Simulation summary

With r2SCAN, we obtain for Fe2Eu2LiN3 [C2/c] a free-carrier plasma frequency of 0.65 eV, a √⟨v_F²⟩ of 1.28 ×10⁵ m/s, a ρλ of 164 ×10⁻¹⁶ Ω m², a minimum plasma energy ħω_p of 0.46 eV, a highest plasma frequency ω_p in any direction of 0.79 eV and a resistivity–mean free path product along the best axis of 129 ×10⁻¹⁶ Ω m².
Calculations on Cu3Sr3Si [C2/m] with r2SCAN yield a bulk resistivity times mean free path along the axis where the product is largest of 66.7 ×10⁻¹⁶ Ω m².
With r2SCAN, we obtain for Ni7Y3B2 [R-3m] an unscreened Drude plasma energy of 3.11 eV, a lowest of the three principal unscreened plasma energies of 2.85 eV, a position of the lowest plasmon resonance of 10.64 eV, a Q_LSP (−ε′/ε″) at 633 nm of 0.13, an α_s (opaque sample) of 41 % and a visible light transmittance of a 10 nm film of 24 %.
With r2SCAN, we obtain for NiMnGe [P-62m] an average volume per atom of 13.2 Å^3/atom.